{"formula": "InGaSiS4", "sg": "I-4", "xc": "r²SCAN", "net magnetization [μB per atom]": 0.0}